When adsorbed AlCl₃ on the Al-terminated ZrAl₃(110) slab in the D0₂₃ structure is calculated with detailed balance with unit sticking on r2SCAN+rVV10//rev-vdW-DF2 (remark: the same calculation in rev-vdW-DF2 missed its lab check on binding energies), the log₁₀ of the desorption rate coefficient in s⁻¹ at 200 °C is -7.4, the log₁₀ of the desorption rate coefficient in s⁻¹ at 300 °C is -3.3 and the log₁₀ of the desorption rate coefficient in s⁻¹ at 400 °C is -0.4.